Q: What does r2SCAN meta-GGA give for Sn on Ga's site next to interstitial F in InGaZnO4 (space group P2/m) (with its cations ordered, in its lowest form at each charge) (remark: the supercell may bias an open shell's anisotropy; not checked against measurements)?
A: The lowest eigenvalue of the elastic dipole tensor in charge state +1, with the Fermi level at the VBM (positive for lattice expansion) is 18.9 eV, the middle principal elastic dipole moment at charge +1, Fermi level at VBM (sign convention: positive expands the crystal) is 20.2 eV and the elastic dipole tensor, max. principal value (q = +1, EF at VBM, > 0 for expansion) is 23.1 eV.

Task: estimate the HSE06 on r2SCAN geometries result for an H atom (neighbours In at 1.90 Å (which has 5 O), In at 2.18 Å (5 O), In at 2.43 Å (5 O); nearest O at 2.76 and 2.77 Å) at an O vacancy holding two H (charge +2; as one H on metal and a hydroxyl; the missing O was bonded to 4 In; nearest metals In at 2.1 Å, In at 2.2 Å, In at 2.3 Å, In at 2.6 Å and In at 3.6 Å) in amorphous In-Ga oxide (In:Ga = 2:1) (remark: such values missed their lab check, which had only other elements; a learned potential made the glass).
Answer: ²H quadrupole coupling constant C_Q 0.041 MHz and asymmetry parameter of the nuclear quadrupole interaction 0.40

Task: estimate the ωB97M-V with measured sublimation enthalpies and rev-vdW-DF2's formation energy of the solid result for the reaction Ni(iPr-amd)2(g) + Si2H6(g) → NiSi2(s) + 2 CH3CH(CH3)NC(CH3)NC(CH3)CH3(g) + 4 H2(g) (iPr-amd: N,N'-diisopropylacetamidinate) (remark: this method missed its lab check).
Answer: reaction enthalpy at 298 K -0.95 eV

Task: estimate the HSE06 on r2SCAN+rVV10 geometries result for a freestanding (11-20)-oriented α-Ga2O3 (corundum structure, R-3c) film 2 cation layers thick (Miller indices referred to a 5.0 × 5.0 × 13.4 Å cell, clean surface) (remark: not checked against measurements; it may have no barrier to the lower form; only metastable).
Answer: specific surface energy (mean of both faces) 1.5 J/m2, energy relative to the bulk β (C2/m) phase 954.7 meV per cation and magnitude of the vacuum potential step across the slab 0.00 eV

Q: What does rev-vdW-DF2//r2SCAN+rVV10 give for the reaction SiH2I2(g) → SiH2I* + I* (dissociative adsorption) at two bonded surface atoms (bare Si and bare Si) on Si(110) surface with its remaining dangling bonds terminated by H (surface cell area 1.25 nm²) (remark: not checked against measurements)?
A: The precursor-state adsorption energy before reaction (negative = bound) is -0.63 eV and the E(product) − E(separated reactants) is -2.49 eV.

Q: What does harmonic transition-state theory on optB88-vdW//rev-vdW-DF2 give for the surface reaction RuO(CH2CHCHCH2)_ads → RuO_ads + CH2CHCHCH2_ads over Ru(10-11) (remark: the same calculation in rev-vdW-DF2 missed its lab check on barriers)?
A: The 200 °C forward rate constant, log10(k/s⁻¹) is 3.5, the 300 °C forward rate constant, log10(k/s⁻¹) is 5.1, the 400 °C forward rate constant, log10(k/s⁻¹) is 6.2 and the log10 of the backward rate constant in site⁻¹ s⁻¹ at 300 °C and unit coverages is 5.1.

Q: What does r2SCAN with HSE06 band edges give for Zn on Sc's site in ScAl7N8 (space group Cm) (an ordered alloy, in the growth that favours it most, with chemical potentials relative to the elements of 0 eV for Zn and -3.33 eV for Sc) (remark: the host itself is unstable; the chemical potentials are unsure; an unsure finite-size correction; not checked against measurements)?
A: The formation energy at the VBM for charge state +3 is 1.56 eV.

Task: estimate the r2SCAN meta-GGA result for P_i in beta-trisilicon tetranitride (in the lowest-energy configuration along its migration path) (remark: not checked against measurements).
Answer: relaxation volume at charge -1, Fermi level at the top of the valence band 4.9 Å^3 and Ω_rel for q = -1 with EF at the conduction-band minimum 2.6 Å^3

Task: estimate the ωB97M-V//r2SCAN+rVV10 result for the reaction O-SiMe3* + Hf(NEtMe)4 → O-Hf(NEtMe)3* + SiMe3(NEtMe) (inhibitor's displacement; following O-H* + SiMe3(NMe2) → O-SiMe3* + HNMe2; the grafted Si is bonded to one O of the surface) on α-cristobalite SiO2(101) with 4.9 single silanols per nm² (1.63 nm² cell) (remark: not checked against measurements; a higher saddle may lie on the way; other bonds change too).
Answer: reverse barrier from the adsorbed products 2.07 eV

Task: estimate the r2SCAN+rVV10 result for tetragonal (P42/nmc) ZrO2 with Er on 6.25% of the cation sites and compensating vacancies on 1.56% of the O sites (clamped to the polar phase's (001) plane at +2% biaxial strain, in its own lowest orientation, one quasi-random Zr30Er2O63 cell) (remark: not checked against measurements; the tetragonal cell is distorted, and is tetragonal only on average).
Answer: smallest pseudocubic lattice constant 5.096 Å, intermediate edge length of the pseudocubic cell 5.177 Å and largest of the three pseudocubic cell lengths 5.385 Å

Q: What does DD-r2SCAN give for Ti_Sn in rutile tin(IV) oxide (minimum-energy configuration at every charge state) (remark: not checked against measurements)?
A: The lowest principal value of the force dipole tensor at defect charge q = 0 (positive when it dilates the crystal) is -9.5 eV, the P2 (q = 0), elastic dipole tensor eigenvalue with P1 ≤ P2 ≤ P3 (positive for expansion) is -6.7 eV and the elastic dipole tensor, max. principal value (q = 0, > 0 for expansion) is -5.7 eV.

Q: What does DFT (PBEsol) give for the band of the O-H stretch of hydrogen-bonded OH bonded to two Hf (one mode per cell) at the reacting site after the step O-H* + SiMe3(NMe2) → O-SiMe3* + HNMe2 on hydroxylated monoclinic HfO2(-111), with 2.3 terminal OH and 2.3 bridging OH per nm² (1.3 nm² cell) (remark: not checked against measurements; the product may have lower forms)?
A: The infrared intensity I⊥ (per cell, field perpendicular to the surface plane) is 29 km/mol.

Task: estimate the ωB97X-D3(BJ) result for RhCl(CO)2 + SiH(CH3)3 → RhH(CO)2 + SiCl(CH3)3 (gas-phase ligand exchange).
Answer: entropy of the singlet transition state for step 2 of 2 relative to the separated reactants at 298 K and 1 bar -180.0 J/(mol K) and zero-point part of the activation enthalpy with respect to the separated reactants in step 2 of the 2-step singlet mechanism 1.4 kJ/mol

Task: estimate the B2GP-PLYP-D3(BJ)//ωB97X-D3(BJ) result for dissociative electron attachment to gas-phase CBr2I2 yielding Br⁻ and CBrI2 (remark: not checked against measurements).
Answer: 0 K thermochemical limit for the reaction -1.02 eV

Task: estimate the LAK with a full core hole on r2SCAN geometries result for the O atom (of those within 4 Å) whose 1s level changes most at an O vacancy (charge +2) in amorphous In-Ga-Zn oxide (In:Ga:Zn = 5:1:3) (remark: such values missed their lab check; a learned potential made the glass; some sites aren't minima in HSE06; some sites include a lasting rearrangement of the glass).
Answer: O K-edge onset shift relative to the same atom without the defect, averaged over 16 sites -0.35 eV, change in onset energy of an atom's O K-edge absorption on introducing the defect, lowest of 16 sites -0.97 eV, displacement of the oxygen K-edge absorption threshold energy from the same atom's defect-free value, maximum over 16 sites 0.13 eV, variability (1 SD) of the O K-edge absorption threshold shift across 16 sites 0.32 eV, average defect-induced shift in the oxygen K-edge absorption onset over the 3 sites with 2 In and 2 Zn bonded neighbours, each referenced to the same atom without the defect -0.75 eV and average defect-induced shift in the oxygen K-edge absorption onset over the 4 sites with 3 In and 1 Zn bonded neighbours, each referenced to the same atom without the defect -0.10 eV

Task: estimate the r2SCAN meta-GGA result for P at the Σ9 (114)[1-10] symmetric tilt grain boundary in bcc W (most stable interstitial site, one solute atom per 0.85 nm²) (remark: this method missed its lab check).
Answer: energy change on moving the solute from a substitutional site in bulk W to the segregation site -3.01 eV

Q: What does r2SCAN+rVV10 give for one Mo atom on free-standing graphene with a six-atom hole (one ring) whose 6 rim atoms are replaced by O (at the transition state for passing through)?
A: The perpendicular distance from the mid-plane of the sheet is 0.74 Å, the Bader charge of Mo is 0.55 e, the nearest-neighbor Mo–O distance is 2.91 Å and the energy cost of deforming the sheet is 0.03 eV.

Q: What does optB88-vdW//r2SCAN+rVV10 give for the reaction C4H12NOSi* + H2O → C4H13NOSi + OH* at a full inhibitor layer of bis(dimethylamino)dimethylsilane (bound by SiMe2(NMe2)2 + H* → SiC4H12N* + C2H7N; 1.8 per nm²) on amorphous Al2O3 surface bearing 7.2 OH groups per nm² (1.11 nm² surface unit cell) (remark: r2SCAN+rVV10 missed its lab check on layers' densities and losses; one patch of a glass that a learned potential made; the slab has a lower form)?
A: The activation barrier from the adsorbed state is 1.18 eV, the saddle-point energy relative to the isolated reactants is 0.41 eV, the reaction energy to the adsorbed products, relative to the separated reactants is 0.39 eV, the ΔEr for non-interacting reactants going to non-interacting products is 1.17 eV and the energy cost of desorbing the volatile by-product is 0.78 eV.

Q: What does PBE0-D3(BJ) give for the gas-phase reaction TaBr5 + HF → TaFBr4 + HBr?
A: The imaginary frequency of the transition state (absolute value) is 638 cm⁻¹, the breaking F-H bond length in the transition state is 1.233 Å, the breaking Ta-Br bond length in the transition state is 2.818 Å, the r‡(Br···H), forming is 1.626 Å and the r‡(Ta···F), forming is 2.062 Å.

Q: What does r2SCAN meta-GGA give for the γ-line for a rigid shift of 1/3[2-1-10] on the (0001) plane of carborundum (space group P6_3mc) (4H, shuffle-set plane) (remark: not checked against measurements)?
A: The unstable stacking fault energy γ_usf with in-plane relaxation also allowed is 4006 mJ/m² and the normalized displacement at the GSFE curve maximum, with sideways relaxation also allowed is 0.5.

Q: What does rev-vdW-DF2 give for the band of the Al-Cl stretch of Cl bonded to Al (one mode per cell) at the reacting site after the step MoOCl4 → MoOCl3* + Cl* on bare Al(111) surface (1.1 nm² supercell) (remark: not checked against measurements; the product may have lower forms)?
A: The infrared intensity I⊥ (per cell, field perpendicular to the surface plane) is 8.5 km/mol.

Task: estimate the harmonic transition-state theory on RPBE//rev-vdW-DF2 result for the reaction Mo((CH3)3CN)2(HN(CH3)2)(NH2)* → Mo((CH3)3CN)2(NH2)* + HN(CH3)2* on Mo/N-terminated β-Mo2N(001) (remark: the program warned about an electronic state; the barrier may be too low, as DFT didn't follow the whole path).
Answer: 200 °C forward rate constant, log10(k/s⁻¹) 7.9, 300 °C forward rate constant, log10(k/s⁻¹) 8.7, 400 °C forward rate constant, log10(k/s⁻¹) 9.2 and log10 of the backward rate constant in site⁻¹ s⁻¹ at 300 °C and unit coverages 1.8

Task: estimate the r2SCAN ΔSCF on r2SCAN+rVV10 geometries result for a surface Ru atom (bonded to 6 Al and 4 Ru, and to N of the adsorbate; 0.1 Å above the adsorbate-free surface's top heavy atom; one of 2 alike) beside adsorbed atomic N on clean RuAl(110) slab (surface concentration Γ = 1.00 nm⁻²) (remark: its lab check passed, but had no case like this).
Answer: XPS chemical shift of Ru 3d5/2 from the substrate component 0.73 eV, initial-state contribution to the Ru 3d5/2 core-level shift relative to the substrate peak 0.78 eV and Ru 3d5/2 final-state shift vs. the substrate line -0.05 eV

Q: What does r2SCAN-D4//ωB97X-D3(BJ) give for the polar dissociation of an isolated LuOF molecule to LuF⁺ and O⁻ by electron impact (remark: not checked against measurements)?
A: The 0 K thermochemical limit for the reaction is 11.06 eV.